Within PET-OMat-S (machine-learned potential), WMoO6 in Pmm2 is found to have an energy relative to the Pmma order with 67% unlike pairs of -8.384 meV/atom.